At the r2SCAN meta-GGA level, SnTi₂ in P6₃/mmc shows an average partial charge on titanium by Bader partitioning of 0.79 e and an average partial charge on tin by Bader partitioning of -1.58 e. At the r2SCAN+rVV10 level, C₉H₁₀N₂O₅ in P-1 shows a conduction-band effective mass of 3.70 m_e. At the r2SCAN+rVV10 level, Li₃PaTe₄ in P2/c shows a zz component of the Pa electric-field-gradient tensor in its principal axis system of 3.31 ×10²¹ V/m² and an asymmetry parameter of the electric field gradient at Pa of 0.62. At the r2SCAN+U level, F₆MoNaTl₂ in Fm-3m shows a m*_DOS (electrons) of 0.68 m_e, a CB effective density of states at 300 K of 1.4e+19 per cm³, an energy difference from the first conduction band to the next with the same spin of 1.15 eV, a ΔE from CBM to opposite-spin CBM of 0.13 eV, a hole mass of 10 m_e and a hole density-of-states effective mass of 19 m_e. According to r2SCAN meta-GGA, Al₅Ni₂Y in Immm has an Y 4d projected DOS at the Fermi level (states/eV per Y atom) of 0.43, a Ni 3d projected DOS at the Fermi level (states/eV per Ni atom) of 0.28 and an Al 3p projected DOS at the Fermi level (states/eV per Al atom) of 0.19. At the r2SCAN+U level, CuMg14FeO16 in Pmmm shows a degree of spin polarization of the current of 50 %. At the r2SCAN+rVV10 level, AsLa₄NP₂ in Cmcm shows a pressure derivative of the band gap of -4.6 meV/GPa, a computed volumetric deformation potential of the energy gap of 0.31 eV, a computed derivative of the smallest direct gap with respect to ln V of 0.66 eV and a bulk modulus B of 66.5 GPa. According to r2SCAN meta-GGA, Ta4AlP in P4/mcc (remark: metallic, and in good metals electrons carry most of the heat) has a Pugh's ratio B/G of 2.12, a longitudinal sound velocity vL of 5.07 km s⁻¹, a shear wave velocity of 2.73 km s⁻¹, an average sound velocity of 3.05 km s⁻¹, a Debye characteristic temperature of 358 K and a κph,min of 0.91 W/m-K. According to r2SCAN meta-GGA, Ca₄O₉Ta₂ in P2₁/c has a conduction-band effective mass at 15° from the a axis of 1.0 m_e, a b-axis electron effective mass of 1.6 m_e and an electron effective mass at 15° from the normal to the ab plane of 1.9 m_e. At the r2SCAN+U level, CrK₄O₄ in P-1 shows an E_form of -1.9 eV atom⁻¹. According to r2SCAN meta-GGA, ordered YMg₀.₅Zn₀.₅ in P4/mmm has a number of electrons in occupied 4d states per Y atom of 2.5, a DOS-weighted average of E − EF over occupied Y 4d states of -1.38 eV, a number of electrons in occupied 3d states per Zn atom of 9.9 and a DOS-weighted average of E − EF over occupied Zn 3d states of -7.14 eV. At the r2SCAN meta-GGA level, CuGe₃Pt₄Sr₂ in P-4m2 (remark: metallic, and in good metals electrons carry most of the heat) shows a Pugh's ratio B/G of 5.14, a longitudinal sound velocity vL of 3.68 km s⁻¹, a shear wave velocity of 1.45 km s⁻¹, an average sound velocity of 1.64 km s⁻¹, a Debye characteristic temperature of 182 K and a κph,min of 0.51 W/m-K. At the r2SCAN meta-GGA level, AsSiZr in P4/nmm shows a mean imaginary dielectric constant ε₂ due to interband transitions at wavelengths of 800 to 2500 nm of 15. At the r2SCAN meta-GGA level, IrNiPu in Imma shows a cell volume per atom of 17 Å^3/atom. According to r2SCAN meta-GGA, Al₂LaNiPt in P4/nmm has an unscreened plasma frequency of 4.01 eV, a √⟨v_F²⟩ of 4.16 ×10⁵ m/s, a λ × ρ0 of 13.8 ×10⁻¹⁶ Ω m², an ωp,min of 2.61 eV, a max. plasma freq. of 4.55 eV and a ρλ product along the best axis of 10.9 ×10⁻¹⁶ Ω m². At the r2SCAN meta-GGA level, Al₂MnS₃Se in P1 shows an antiferromagnetic ordering temperature of 9.5 K, a TMF of 14 K, a Curie–Weiss temperature of -25 K, a magnon bandwidth of 2.0 meV, a maximum spin wave speed c_max of 1.5 km s⁻¹ and a min. magnon speed of 0.41 km s⁻¹. At the r2SCAN meta-GGA level, CaRh6Zn5 in Immm shows an interband imaginary permittivity ε″ at 3 eV of 12 and an interband imaginary permittivity ε″ at 5 eV of 6.5. According to r2SCAN+U, Cr₂LaMo₂O₁₂Sr₃ in Pm has a magnetic moment of 0.1 μB per atom. According to r2SCAN+U, Li₂NiO₄Si in Pc has a conduction-band effective mass of 22.00 m_e. At the r2SCAN meta-GGA level, AsBMnO in Pmc2₁ shows a computed VBM–CBM gap of 0.0 eV. According to r2SCAN meta-GGA, BaLaMg₂Rh in P4/mmm has a Ba 5d projected DOS at the Fermi level (states/eV per Ba atom) of 1.03, a La 5d projected DOS at the Fermi level (states/eV per La atom) of 0.71, a La 4f projected DOS at the Fermi level (states/eV per La atom) of 0.094 and a Rh 4d projected DOS at the Fermi level (states/eV per Rh atom) of 0.24. At the r2SCAN meta-GGA level, 193Ir Mössbauer spectroscopy of IrNiScZn in Pmmm shows an Ir IS vs. Ir metal of 0.53 mm/s. According to r2SCAN meta-GGA, SrFeGe in P4/nmm has a DOS at the Fermi level of 0.047 per eV per atom. According to r2SCAN meta-GGA, Al₂CaIrPt in P4/nmm has a minimum Ir–Al interatomic distance of 2.45 Å, a minimum Pt–Al interatomic distance of 2.51 Å and a minimum Ca–Ir interatomic distance of 3.16 Å. At the r2SCAN meta-GGA level, Mg6Cu16Si7-type Ge₇Ni₁₆Ta₆ shows an interband imaginary permittivity ε″ at 0.5 eV of 98, an interband imaginary permittivity ε″ at 0.75 eV of 61, an interband imaginary permittivity ε″ at 1 eV of 33, an interband imaginary permittivity ε″ at 1.25 eV of 23, an interband imaginary permittivity ε″ at 1.5 eV of 21 and an interband imaginary permittivity ε″ at 2 eV of 26. According to r2SCAN+rVV10, Ba2Eu2SbAsO in I4mm has an E_form of -1.9 eV atom⁻¹. At the r2SCAN shifted to the HSE06 gap level, LiNaO₂Pd in Imm2 shows a direct absorption onset at α = 1 μm⁻¹ of 3.82 eV, a computed blueshift of the absorption onset from the bandgap of 0.68 eV, a direct absorption onset at α = 10 μm⁻¹ of 3.90 eV, a 589 nm absorption coefficient due to k-conserving transitions of 0.00 per μm and a limiting efficiency of a 0.5-micrometre-thick solar cell based on the direct absorption spectrum of 0.2 %. At the r2SCAN meta-GGA level, O₃PRb in P2₁/c shows a C46 of 1.2 GPa. According to r2SCAN meta-GGA, LaAuZn in P-6m2 has a ⟨V_Bader⟩(La) of 22.5 Å^3, a ⟨V_Bader⟩(Au) of 28.3 Å^3 and a ⟨V_Bader⟩(Zn) of 19.3 Å^3. At the r2SCAN meta-GGA level, Pd7Au3Zn2 in Fmmm shows an average partial charge on palladium by Bader partitioning of -0.07 e, an average partial charge on gold by Bader partitioning of -0.26 e and an average partial charge on zinc by Bader partitioning of 0.64 e. At the r2SCAN+rVV10 shifted to the HSE06 gap level, CrSbS4 in C2/m shows a RI (589 nm, ⊥ bc plane) of 2.97, a nb(589 nm) of 3.53 and a n (E ∥ c, λ = 589 nm) of 4.48. At the r2SCAN meta-GGA level, CaRuO3 in Cmcm shows a magnitude of e²qQ/h at the Ru site of 144 MHz and a highest ν_NQR(Ru) of 43.1 MHz.